Simulation summary

Ti₆PdSn₂ (No. 189) / HSEsol / density of states within about 0.2 eV of the Fermi level: 0.615 states/eV per atom
CuAg₂Al (No. 139) / optB88-vdW / density of states within about 0.2 eV of the Fermi level: 0.292 states/eV per atom
PdAuIn₂ (No. 164) / TPSS / density of states within about 0.2 eV of the Fermi level: 0.418 states/eV per atom / mean Fermi velocity: 9.303 10⁵ m/s
Ni₂AgCuIn₂ (No. 156), -3% biaxial strain in the (11-20) plane / r2SCAN meta-GGA / density of states within about 0.2 eV of the Fermi level: 0.448 states/eV per atom / mean in-plane stress, positive in tension: -6.846 GPa
Sc₂AgSn (No. 225) / DFT (PBEsol) / density of states within about 0.2 eV of the Fermi level: 1.099 states/eV per atom / mean Fermi velocity: 1.887 10⁵ m/s / shear modulus (Hill average): 30.47 GPa / Young's modulus (Hill average): 81.78 GPa / elastic constant C11: 101.6 GPa / elastic constant C12: 78.48 GPa
WPd2 (I4/mmm) / optB86b-vdW / density of states within about 0.2 eV of the Fermi level: 0.717 states/eV per atom / mean Fermi velocity: 1.899 10⁵ m/s
Sc₂Cd (No. 194) / r2SCAN meta-GGA / density of states within about 0.2 eV of the Fermi level: 0.547 states/eV per atom
LuCo2B2 (Fddd) / DFT (PBEsol) / density of states within about 0.2 eV of the Fermi level: 0.438 states/eV per atom / shear modulus (Hill average): 56.37 GPa / Young's modulus (Hill average): 154.2 GPa / Poisson's ratio (Hill average): 0.368 / longitudinal speed of sound in a polycrystal: 5.412 km/s / transverse speed of sound in a polycrystal: 2.475 km/s
AgAl₇ (No. 65) / r2SCAN meta-GGA (remark: doubtful) / density of states within about 0.2 eV of the Fermi level: 0.306 states/eV per atom
Al4NPSb2 (Pm), on the lattice of Al4NPAs2 / r2SCAN meta-GGA / density of states within about 0.2 eV of the Fermi level: 0.092 states/eV per atom
WMoSi₂C₄ (No. 156), +2% uniaxial strain along [0001], other dimensions held / HSE06 hybrid DFT / density of states within about 0.2 eV of the Fermi level: 0.260 states/eV per atom / energy relative to the unstrained cell: 7.454 meV/atom / uniaxial stress, positive in tension: 10.42 GPa
ZnZr₃N₄ (No. 139) / r2SCAN meta-GGA / density of states within about 0.2 eV of the Fermi level: 0.230 states/eV per atom